| compound | symmetry | system | functional | result |
|---|---|---|---|---|
| zircon-type NbBO4 | - | - | r²SCAN | bulk modulus 279 GPa |
| Fe-Co compound Fe4Co5 | I4/mmm | H interstitial | r²SCAN | binding energy of one added H atom -0.62 eV; volume that one added H atom takes up 2.7 Å³ |